First-principles data

compound & space group & system & theory & remark & result \\
\hline
O1-NiO₂ & P3̄m1, No. 164 & uniaxial strain ∥ [11̄00]: +0.8% & DFT-LDA & doubtful: it relaxed to a cell whose proportions differ from the given one's by over 8%; without LO-TO splitting & maximum zone-center phonon frequency (no LO-TO splitting) 660 cm⁻¹ \\
ScInAl₂N₄ & R3m, No. 160 & +1.5% (0001) biaxial strain & r2SCAN meta-GGA & - & strain along the (0001) plane normal -0.527 % \\
MgCdZnO₃ & R3m, No. 160 & - & HSE06 hybrid DFT & - & E_form -1.72 eV per atom \\
MgZrIrTl & F4̄3m, No. 216 & keeping the MgZrIrAl lattice & evGW0@r2SCAN & - & computed Eg 1.26 eV \\